compound  space group  case  method  WF [eV]
Nb4Ru  C2/m, no. 12  (40-1) face  DFT-r2SCAN  4.5
W4B3  Pc, no. 7  (010) face  DFT-r2SCAN  4.5
koutekite (Cu5As2)  -  (121) face  DFT-r2SCAN  4.6
Fe3Co7  C2/m  (101) surface  DFT-r2SCAN  4.8
Ir2Si  Pnma, no. 62  (012) face  DFT-r2SCAN  5.1
Rh2MoO6  P4_2/mnm, no. 136  (110) face  r2SCAN+rVV10  5.9
PaZrCo  P4/mbm, no. 127  (211) face, no spin  DFT-r2SCAN  3.7
Tb5Ni2Bi  I4/mcm, no. 140  (001) face, no spin  DFT-r2SCAN  3.8